Ga3Al4PAs6 (Cm), under biaxial strain of -1% in the (100) plane
functional: HSE06@PBE
calculated band-gap energy: 1.99 eV